Computed values

| crystal | symmetry | system | theory | result |
|---|---|---|---|---|
| Zr$_{2}$LuKO$_{6}$ | Pmm2 | - | DFT (PBE) | volume 15.1 Å³/atom |
| SnZnAc$_{2}$ | Fm$\bar{3}$m | (001) biaxial strain, ε = +0.5% | MACE-MPA-0 (machine-learned potential) | volume 32.7 Å³/atom |
| PtSnSe$_{4}$ | P$\bar{3}$m1 | - | PBE+D3(BJ) | density of states within about 0.2 eV of the Fermi level 0.169 states/eV per atom |
| AlInSb$_{2}$ | R3m | constrained to the GaAlSb$_{2}$ lattice | PET-OMat-S (machine-learned potential) | shear modulus (Hill average) 17.75 GPa; Young's modulus (Hill average) 48.82 GPa; elastic constant C11 93.99 GPa; elastic constant C12 52.89 GPa; elastic constant C13 47.75 GPa; elastic constant C33 100.9 GPa |